Simulation summary

1. diamond cubic Si [Fd-3m], Bi on Si's site next to a vacancy of Si, charge 0, spin 1/2, about Cs symmetry, nucleus: Si with 3 Si at 2.34 to 2.35 Å and 1 Bi at 2.71 Å, 4.52 Å from the atom with the most spin, mean of 2 alike: PBEsol on HSE06 geometries (remark: the ground state is unsure; may be spin-contaminated; the isotropic part lacks core polarization) ²⁹Si isotropic hf coupling (Axx + Ayy + Azz)/3 -21.3 MHz, A_dip(²⁹Si) (A∥ = A_iso + 2A_dip) -6.00 MHz
2. 4H-silicon carbide, substitutional vanadium impurity at the Si site, 4H polytype, charge -1, spin 1, on the quasi-cubic site of Si, about C3v symmetry, nucleus: Si with 4 C at 1.85 to 1.91 Å, 3.05 Å from the atom with the most spin, mean of 3 alike: HSE06 (remark: the isotropic part lacks core polarization) ²⁹Si isotropic hf coupling (Axx + Ayy + Azz)/3 -16.6 MHz, A_dip(²⁹Si) (A∥ = A_iso + 2A_dip) -0.90 MHz